Calculated properties

Crystal, Space group, Theory, Result
TaHf2Se2Te4, #156, hybrid DFT (HSE06), density of states within about 0.2 eV of the Fermi level 0.321 states/eV per atom
Pd3Pt4Si, #139, DFT-PBEsol, density of states within about 0.2 eV of the Fermi level 1.000 states/eV per atom; shear modulus (Hill average) 57.47 GPa; Young's modulus (Hill average) 159.9 GPa; elastic constant C11 283.3 GPa; elastic constant C12 235.4 GPa; elastic constant C13 216.9 GPa